Computed values

formula & symmetry & theory & result \\
\hline
La2InSe4Cl & Pbam & r2SCAN+rVV10 & calculated band gap 1.22 eV \\
tetragonal CoMnSe$_2$ & I$\bar{4}$2d, No. 122 & DFT-HSE06 & calculated least direct gap 2.67 eV \\